Simulation summary

* ZnAg2CaF8 in P-1, #2: DFT (r2SCAN) mean Bader basin volume (Ag) 15.6 Å³, mean Bader basin volume (Ca) 12.2 Å³, mean Bader basin volume (Zn) 8.7 Å³, mean Bader basin volume (F) 14.9 Å³
* Al2PtTi3C in Fd-3m, #227: DFT (r2SCAN) mean Bader basin volume (Ti) 10.5 Å³, mean Bader basin volume (Pt) 32.2 Å³, mean Bader basin volume (Al) 9.9 Å³, mean Bader basin volume (C) 14.4 Å³
* C10H14Cl6N4Sn in P-1, #2: r²SCAN+rVV10 mean Bader basin volume (Sn) 12.5 Å³, mean Bader basin volume (C) 9.9 Å³, mean Bader basin volume (N) 14.4 Å³, mean Bader basin volume (H) 4.9 Å³, mean Bader basin volume (Cl) 31.7 Å³
* SrS2O6 in R3, #146: r²SCAN+rVV10 mean Bader basin volume (Sr) 18.6 Å³, mean Bader basin volume (S) 5.6 Å³, mean Bader basin volume (O) 18.8 Å³
* C14H14O2S2 in P-1: r²SCAN+rVV10 mean Bader basin volume (C) 9.8 Å³, mean Bader basin volume (H) 6.6 Å³, mean Bader basin volume (O) 14.3 Å³, mean Bader basin volume (S) 25.7 Å³
* Rh5SnAs in P4/mmm: DFT (r2SCAN) mean Bader basin volume (Rh) 15.9 Å³, mean Bader basin volume (Sn) 14.3 Å³, mean Bader basin volume (As) 13.1 Å³
* PdNi14Co in Amm2, #38: DFT (r2SCAN) mean Bader basin volume (Co) 10.3 Å³, mean Bader basin volume (Ni) 10.7 Å³, mean Bader basin volume (Pd) 14.1 Å³
* AlTe in C2/m, #12: r²SCAN+rVV10 mean Bader basin volume (Al) 11.8 Å³, mean Bader basin volume (Te) 51.9 Å³
* BiCd3GaO6 in R3m: DFT (r2SCAN) mean Bader basin volume (Bi) 18.3 Å³, mean Bader basin volume (Cd) 17.0 Å³, mean Bader basin volume (Ga) 9.1 Å³, mean Bader basin volume (O) 14.6 Å³
* Sr2In3Al in P3m1: DFT (r2SCAN) mean Bader basin volume (Sr) 20.5 Å³, mean Bader basin volume (In) 34.5 Å³, mean Bader basin volume (Al) 27.4 Å³
* GaNi8Zr3 in R3m, #160: DFT (r2SCAN) mean Bader basin volume (Zr) 13.4 Å³, mean Bader basin volume (Ni) 13.0 Å³, mean Bader basin volume (Ga) 15.0 Å³
* Hf4C2Se in R-3m: DFT (r2SCAN) mean Bader basin volume (Hf) 15.3 Å³, mean Bader basin volume (C) 14.5 Å³, mean Bader basin volume (Se) 22.9 Å³
* Al(C4O4)(OH)·3H2O in P-1: r²SCAN+rVV10 mean Bader basin volume (Al) 3.1 Å³, mean Bader basin volume (H) 1.6 Å³, mean Bader basin volume (C) 7.4 Å³, mean Bader basin volume (O) 16.3 Å³
* PdCd2Br8 in C2/m, #12: r²SCAN+rVV10 mean Bader basin volume (Cd) 19.2 Å³, mean Bader basin volume (Pd) 14.4 Å³, mean Bader basin volume (Br) 34.2 Å³
* Cu4Er3Si4 in Immm, #71: DFT (r2SCAN) mean Bader basin volume (Er) 15.0 Å³, mean Bader basin volume (Cu) 14.1 Å³, mean Bader basin volume (Si) 19.4 Å³
* Np3MnNa4Se8 in R-3m, #166: r²SCAN+rVV10 mean Bader basin volume (Na) 9.5 Å³, mean Bader basin volume (Mn) 13.6 Å³, mean Bader basin volume (Np) 21.1 Å³, mean Bader basin volume (Se) 36.2 Å³